* OsSi (Pm-3m), missing osmium atom: r2SCAN + dilute-defect thermodynamics (remark: not checked against measurements) effective formation energy at low temperature (stoichiometric crystal) 0.80 eV
* Cu(111) with adsorbed AlH3(N(CH3)3): r2SCAN+rVV10//rev-vdW-DF2 (remark: the same calculation in rev-vdW-DF2 missed its lab check) adsorption energy (negative if bound) -2.00 eV, formation energy (against Al(s), CH4(g), NH3(g) and H2(g)) 0.93 eV
* gas-phase dissociation SiMe3(NC4H8) → SiMe3 + NC4H8, ligand: pyrrolidino: ωB97M-V//ωB97X-D3(BJ) (remark: not checked against measurements) bond dissociation energy at 0 K 4.12 eV
* [NbO(O2)(OH)(H2O)3] species in an aqueous medium, distorted pentagonal bipyramidal, singlet, ligand bound by 2 O; ligand, in any protonation state: peroxide: B3LYP-D4/C-PCM with no outer waters shortest bond length from Nb to the ligand's O 1.999 Å, longest bond length from Nb to the ligand's O 2.005 Å, bond length from Nb to oxo 1.741 Å, bond length from Nb to hydroxide 2.003 Å, shortest bond length from Nb to water 2.228 Å, longest bond length from Nb to water 2.470 Å
* the second transition state in the aqueous cleavage of the Si-N bond of Si(NHSiH3)2(OH)-NHSiH3 (a cluster model of silicon nitride) by NH3, 3 further explicit waters, etchant at 1 mol/L, associative path; at this point: Si-N breaks: B3LYP-D4/C-PCM Si-N distance (bond to the leaving group) 2.361 Å, magnitude of the imaginary frequency 128 cm-1
* amorphous HfO2 with 6.7 OH per nm², carrying the product of Ru(tmm)(CO)3 → Ru(tmm)(CO)2* + CO, H2 adsorbed, lateral cell area: 1.19 nm²: ωB97M-V//r2SCAN+rVV10 (remark: not checked against measurements; one patch of a glass that a learned potential made) molecular adsorption energy (negative if bound) -0.17 eV
* AgPPd5 (P4/mmm), r2SCAN-relaxed structure: r2SCAN + Boltzmann transport with a constant mean free path (remark: this method missed its lab check; the bands' parts of the mean Hall coefficient nearly cancel, so unequal scattering could change even its sign) apparent carrier density from the size of the mean Hall coefficient at 295 K 3.80 ×10²² cm⁻³, Hall mobility at 295 K per nm of mean free path 1.26 cm²/(V s)
* Li2Pt (P6/mmm): r²SCAN (remark: not checked against measurements; the phonons aren't converged; the lattice has imaginary phonons at 295 K in one or more functionals) product ρλ of resistivity and mean free path (constant mean free path, along a) 26.2 ×10⁻¹⁶ Ω m², product ρλ of resistivity and mean free path (constant mean free path, along c) 6.71 ×10⁻¹⁶ Ω m², product ρλ of resistivity and mean free path (constant mean free path, averaged over directions) 13.3 ×10⁻¹⁶ Ω m²
* rutile O2Ti (P42/mnm), titanium-site silver, net magnetization 0 μB (q = +1), 1 μB (q = 0): HSE06 (remark: the same atoms are lower as another defect; depends on the cell's size; the host also self-traps holes; such barriers missed their lab check, and real ones can be far lower) classical capture barrier from the configuration-coordinate curves (hole capture at charge 0) 0.01 eV, Marcus capture barrier (hole capture at charge 0) 0.01 eV
* substitutional Cl on the Si sublattice at the (211) twin boundary in C11b MoSi2, solute replacing Si at 2.5 Å from the GB plane, coverage of 1 atom per 0.85 nm²: r²SCAN (remark: not checked against measurements) segregation energy from a substitutional site in bulk MoSi2 (negative if bound) -0.71 eV
* wurtzite-type ZnO with sodium substituted on 4.17% and aluminum on 4.17% of the cation sites, zero stress, one Zn44Na2Al2O48 special quasirandom structure (SQS), single-domain: PBEsol (remark: not checked against measurements) piezoelectric constant e33 1.21 C/m², piezoelectric constant e31 -0.61 C/m², piezoelectric constant e15 -0.48 C/m², piezoelectric constant e31,f of a clamped film -1.23 C/m²
* interstitial H near the a-HfO2/a-InGaZnO4 interface, d = 5.6 Å from interface 2 into a-HfO2, bonding: 1 O (q = +1), 2 Hf (q = -1): TASK (remark: one site in one model; one charge is only metastable; the same calculation in HSE06 missed its lab check) transition level above valence band of amorphous InGaZnO4 (+1/-1) 3.07 eV
* Ge-Si bond oxidation in an aqueous medium with H2O2 as the oxidizing agent (SiGe represented by a GeH(SiH3)(OH)-SiH3 cluster), microsolvated by 3 additional H2O, c(etchant) = 1 mol/L, oxidation in multiple steps: LC-ωPBE-D3(BJ)/SMD//B3LYP-D4 (remark: this method missed its lab check) Gibbs energy of the product complex relative to the separated reactants (25 °C) -423.5 kJ/mol
* a-Al2O3 slab with 7.2 surface OH per nm², reaction O-H* + MoOCl4 → O-MoOCl3* + HCl at a full inhibitor layer of aniline (bound by aniline + OH* → C6H6N* + H2O; 4.5 per nm²), less one molecule per cell,, lateral cell area: 1.11 nm²: rev-vdW-DF2//r2SCAN+rVV10 (remark: not checked against measurements; from a constrained structure, not a true saddle; one patch of a glass that a learned potential made; the slab has a lower form; the true top may be higher) transition-state energy (relative to the separated reactants) 0.88 eV, activation barrier (from the adsorbed state) 1.80 eV, shift of the transition-state energy by the inhibitor (inhibited less uninhibited surface, each at its best site) 1.87 eV
* the gas-phase ion-pair formation e⁻ + SiCpF3 → SiF3⁻ + Cp⁺ + e⁻: PBE0-D3(BJ)//ωB97X-D3(BJ) (remark: not checked against measurements) thermochemical threshold energy at 0 K 9.31 eV
* process Al(acac)Cl_ad → AlCl_ad + acac_ad on RhAl(110) (mixed Al/Rh termination), acac: acetylacetonate: harmonic transition-state theory on rev-vdW-DF2 (remark: this method missed its lab check on barriers; no saddle was found on the path) log10 of the forward rate constant in s⁻¹ (200 °C) 4.4, log10 of the forward rate constant in s⁻¹ (300 °C) 6.5, log10 of the forward rate constant in s⁻¹ (400 °C) 7.8, log10 of the backward rate constant in s⁻¹ (300 °C, per site at unit coverages) 13.0
* 2-atom Pd cluster on bare NiSi(010), in the setting Pnma, whose b is the shortest axis, lowest-energy structure found, surface reactions included: r2SCAN+rVV10 (remark: this method missed its lab check; may include a change of the surface itself; it reacts with the surface, and a lower structure may well be missing; the thin slab distorts; the surface is metastable, as it has a lower form) binding energy per atom against isolated adatoms (positive if bound) 0.02 eV, binding energy per atom against free atoms (positive if bound) 5.36 eV
* clean Ge(001)-(2×1) apart from the reaction site, reaction H* + H* → H2(g) (recombinative desorption) at neighbouring atoms of two dimers in one row (Ge-H and Sn-H), 2.56 nm² slab cell: RPBE//r2SCAN+rVV10 (remark: not checked against measurements) reaction energy (to the separated products) 0.14 eV, reaction energy (to the adsorbed products, before desorption) 0.24 eV, desorption energy of the gaseous product -0.10 eV
* adsorption layer of CH3O on the (210) facet of TiSi (silicon termination, cell edges b < c < a), simulation cell of 0.97 nm² in the surface plane: RPBE//rev-vdW-DF2 (remark: not checked against measurements; the surface itself rearranges; at best metastable in rev-vdW-DF2) mean formation energy per adsorbate (12.3 per nm², against CH4(g), H2O(g) and H2(g)) 1.66 eV
* the gas-phase reaction MoOCl4 + Si(OOH)(OSiH3)3 → MoO(OOSi(OSiH3)3)Cl3 + HCl, second reactant: a molecular model of a hydroperoxide; surface modeled: silica: r2SCAN-D4//ωB97X-D3(BJ) (remark: not checked against measurements) activation enthalpy at 298 K (from separated reactants, singlet path) -4.3 kJ/mol
* gas-phase reaction e + SnOCl2 → SnOCl + Cl⁺ + 2e: ωB97M-V//ωB97X-D3(BJ) (remark: not checked against measurements) thermochemical threshold energy at 0 K 15.71 eV
* gas-phase reaction e + GeCl4 → GeCl3 + Cl⁺ + 2e: PBE0-D3(BJ)//ωB97X-D3(BJ) (remark: not checked against measurements) thermochemical threshold energy at 0 K 16.68 eV
* Mo(C6H6)2 adsorbed on bare Cu2O(111), coverage 0.81 per nm², intact: r2SCAN+rVV10 (remark: not checked against measurements; at best metastable, as a reacted form is lower in r2SCAN+rVV10) adsorption energy (negative if bound) -1.37 eV
* gaseous SiCl2(CO), name: carbonyldichlorosilicon: ωB97M-V without VV10//ωB97X-D3(BJ) (remark: not checked against measurements) mean static electronic polarizability 10.8 Å³
* NH2/H-terminated Si(100)-(2×1) (one of each per dimer, all NH2 on the same side of the dimer row), band of the Si-N stretch of NH2 bonded to Si (mixed with the motion of the slab's own bonds; 4 modes per cell), lateral cell size 1.2 nm²: r2SCAN+rVV10 harmonic wavenumber of the band's lowest mode 794 cm-1, harmonic wavenumber of the band's highest mode 816 cm-1
* reaction Rh(MeCp)(chd)* + O* → Rh(chd)* + cyclo[C(CH3)(O)CHCHCHCH]* on Rh(111), chd: 1,3-cyclohexadiene: harmonic transition-state theory on rev-vdW-DF2 (remark: this method missed its lab check on barriers; the path may rise further; only an estimate, as no saddle converged) log10 of the forward rate constant in s⁻¹ (200 °C, per site at unit coverages) 9.5, log10 of the forward rate constant in s⁻¹ (300 °C, per site at unit coverages) 9.9, log10 of the forward rate constant in s⁻¹ (400 °C, per site at unit coverages) 10.2, log10 of the backward rate constant in s⁻¹ (300 °C, per site at unit coverages) 0.7
* amorphous In-Zn oxide (In:Zn = 1:3), Zn atom (neighbours O at 1.82, 1.84 and 1.96 Å; nearest metal Zn at 2.68 Å; 2.73 Å from the defect) at an O vacancy (charge +2; the missing O was bonded to 1 In and 3 Zn; nearest metals In at 2.1 Å, Zn at 2.3 Å, Zn at 2.7 Å, Zn at 3.1 Å and Zn at 3.2 Å): LAK ΔSCF on r2SCAN geometries (remark: not checked against measurements; a learned potential made the glass; without the cell's charged background, about 0.2 eV higher per unit of positive charge) core-level Zn 2p binding-energy shift (relative to its element's mean in the defect-free film) 0.59 eV
* the gas-phase reaction Ti(C5Me5)(OiPr)3 → Ti(C5Me5)(OH)(OiPr)2 + propene: PBE0-D3(BJ) (remark: not checked against measurements) reaction enthalpy at 298 K 83.8 kJ/mol, reaction entropy at 298 K and 1 bar 185 J/(mol K)
* GaInO4Zn (R3m), indium-site antimony: r²SCAN Bader charge of the Sb atom (defect charge +2) 3.02 e
* elementary step CF2O* + * → CF2* + O* on Ir(211): harmonic transition-state theory on rev-vdW-DF2 (remark: this method missed its lab check on barriers) log10 of the forward rate constant in s⁻¹ (200 °C) 4.2, log10 of the forward rate constant in s⁻¹ (300 °C) 5.7, log10 of the forward rate constant in s⁻¹ (400 °C) 6.7, log10 of the backward rate constant in s⁻¹ (300 °C, per site at unit coverages) 0.4, log10 of the reaction probability per collision from the gas (300 °C) -1.9
* gas-phase silylation Ru(C2H5)Cp(CO)2 + SiH4 → Ru(C2H5)(SiH3)(CO)2 + CpH: ωB97X-D3(BJ) activation entropy at 298 K and 1 bar (from separated reactants, singlet path) -153.2 J/(mol K), zero-point contribution to the activation enthalpy (from separated reactants, singlet path) 1.1 kJ/mol
* two-atom system of uncharged C and Ne in free space, most stable electronic state found, E = 0 for the dissociated atoms: scalar-relativistic r2SCAN (remark: not checked against measurements) interaction energy (0.3 Å apart) 669.1 eV, interaction energy (0.35 Å apart) 476.8 eV, interaction energy (0.4 Å apart) 341.5 eV, interaction energy (0.45 Å apart) 245.7 eV, interaction energy (0.5 Å apart) 178.1 eV, interaction energy (0.6 Å apart) 96.26 eV